DFT results

Within PBEsol, La2YIr in Pnma is found to have a mass density of 8.14 g cm⁻³, a formation energy ΔEcp relative to the most competing phases of 30 meV atom⁻¹ and a DOS at EF of 1.17 per eV per atom.

Ga2AlN3 in Imm2 was studied in r2SCAN+D4, where its mass density equals 5.26 g cm⁻³ and its formation energy ΔEcp relative to the most competing phases equals 13 meV atom⁻¹.

Within r²SCAN, Y2Hf2N3 in C2/m is found to have a mass density of 9.03 g cm⁻³, a formation energy ΔEcp relative to the most competing phases of 45 meV atom⁻¹, a cohesive energy Ec of 6.72 eV/atom and a DOS at EF of 0.29 per eV per atom.

Pd7Au5 in C2/m was studied in r2SCAN+rVV10, where its mass density equals 15.18 g cm⁻³, its formation energy ΔEcp relative to the most competing phases equals 36 meV atom⁻¹, its cohesive energy Ec equals 4.24 eV/atom and its DOS at EF equals 1.01 per eV per atom.

TiNb4Mo3 in R-3m was studied in PBEsol, where its mass density equals 8.95 g cm⁻³, its formation energy ΔEcp relative to the most competing phases equals 9 meV atom⁻¹ and its DOS at EF equals 0.85 per eV per atom.

Within r²SCAN, orthorhombic perovskite strontium zirconium oxide in Pnma is found to have a mass density of 5.42 g cm⁻³, a formation energy ΔEcp relative to the most competing phases of -38 meV atom⁻¹ and a cohesive energy Ec of 6.78 eV/atom. In experiments on it, the density is 5.48 g/cm³.

Within r²SCAN, double perovskite barium lutetium tantalate is found to have a mass density of 8.19 g cm⁻³, a formation energy ΔEcp relative to the most competing phases of -100 meV atom⁻¹ and a cohesive energy Ec of 6.83 eV/atom.

Within r²SCAN, YAgO2 in P63/mmc is found to have a mass density of 5.76 g cm⁻³, a formation energy ΔEcp relative to the most competing phases of -6 meV atom⁻¹ and a cohesive energy Ec of 5.65 eV/atom.

Within r2SCAN+rVV10, LiSr4CuO4(CO3)2 in I-42m is found to have a mass density of 4.58 g cm⁻³, a formation energy ΔEcp relative to the most competing phases of -21 meV atom⁻¹ and a cohesive energy Ec of 5.59 eV/atom.

Be2GeSiP4 in I-4 was studied in r²SCAN, where its mass density equals 2.95 g cm⁻³, its formation energy ΔEcp relative to the most competing phases equals 1 meV atom⁻¹ and its cohesive energy Ec equals 4.11 eV/atom.

Within r2SCAN+U, MgMn2(PO4)2 in P21/c is found to have a mass density of 3.47 g cm⁻³ and a formation energy ΔEcp relative to the most competing phases of 1 meV atom⁻¹.

Within r2SCAN+rVV10, BaHf4N6 in Cmcm is found to have a mass density of 10.51 g cm⁻³, a formation energy ΔEcp relative to the most competing phases of 9 meV atom⁻¹ and a cohesive energy Ec of 7.08 eV/atom.